Formula & Functional & Remark & 200 °C forward rate constant, log10(k/s⁻¹) & 300 °C forward rate constant, log10(k/s⁻¹) & 400 °C forward rate constant, log10(k/s⁻¹) & log10 of the reverse rate constant in s⁻¹ at 300 °C, per site at unit coverages \\
\hline
conversion of the ring species cyclo[CH$_2$CH$_2$CH$_2$CH$_2$CH$_2$CH$_2$CH$_2$CH]* to cyclo[CH$_2$CH$_2$CH$_2$CH$_2$CH$_2$CH$_2$CHCH]* with release of H* onto Ir(100) & harmonic transition-state theory on r2SCAN+rVV10//rev-vdW-DF2 & the same calculation in rev-vdW-DF2 missed its lab check on barriers & 12.5 & 12.5 & 12.6 & 4.2 \\